* BaMg₂Au(112̄0) surface (space group R3m, no. 160), film thickness 4.8 Å: r2SCAN+SOC DOS within ~0.2 eV of E_F 0.676 states/eV per atom
* Ra₂Sn(110) surface (space group Fm3̄m, no. 225), film thickness 9.0 Å: r²SCAN (remark: doubtful) DOS within ~0.2 eV of E_F 0.496 states/eV per atom